We ran PBEsol on In2Cu3ScO6(010) [C2/m, No. 12] (9.8 Å thick film) and found that its electron affinity χ is 3.75 eV.
When huebnerite WMnO4(001) (7.5 Å thick film) is calculated with PBEsol, the electron affinity χ is 4.55 eV.
We ran optB88-vdW on LiC(100) [Immm, No. 71] (7.3 Å thick film) and found that its electron affinity χ is 2.59 eV.
We ran PBEsol on a sheet of Ge2SeS and found that its electron affinity χ is 3.49 eV.
When a freestanding sheet of Ga4SeS3 [Cm, No. 8] (3 monolayers) is calculated with r²SCAN+rVV10 (remark: doubtful), the electron affinity χ is 3.90 eV.
When a freestanding sheet of TiHf2S6 [C2/m, No. 12] (2 monolayers) is calculated with PBE+D3(BJ), the electron affinity χ is 5.61 eV.
We ran WC on Ga2InAs3(010) [Imm2, No. 44] (12.5 Å thick film) and found that its electron affinity χ is 4.16 eV.
When ZrSrO3(100) [Pnma, No. 62] (5.8 Å thick film) is calculated with PBEsol, the electron affinity χ is 1.72 eV.